Calculated properties

r2SCAN + harmonic transition-state theory run on undercoordinated N atom with a dangling bond and back bonds to two Ga and one Al near the interface between Al2O3 and (0001) Al0.25Ga0.75N, 1.1 Å into the Al0.25Ga0.75N from interface 2, the N face, (000-1), of Al0.25Ga0.75N against Al2O3, total charge 0, reaction: N-H + H′2 → N-H′ + HH′ (remark: one path at one site in one model; only H's modes are counted; no tunnelling; not checked against measurements) finished: hydrogen-to-deuterium isotope effect on the forward reaction rate at 125 °C = 3.6, hydrogen-to-deuterium isotope effect on the forward reaction rate at 400 °C = 2.4, k_H/k_D for the reverse reaction at 125 °C = 3.6, k_H/k_D for the reverse reaction at 400 °C = 2.4
r2SCAN + harmonic transition-state theory run on a regular O atom near the interface of amorphous SiO2 on amorphous InGaZnO4, 3.2 Å into the amorphous SiO2 from interface 1, total charge +1, reaction: O-H → H on another O, sought towards the channel's middle (remark: one path at one site in one model; may include a change elsewhere in the stack; only H's modes are counted; no tunnelling; not checked against measurements) finished: hydrogen-to-deuterium isotope effect on the forward reaction rate at 125 °C = 3.4, hydrogen-to-deuterium isotope effect on the forward reaction rate at 400 °C = 2.3, k_H/k_D for the reverse reaction at 125 °C = 3.1, k_H/k_D for the reverse reaction at 400 °C = 2.1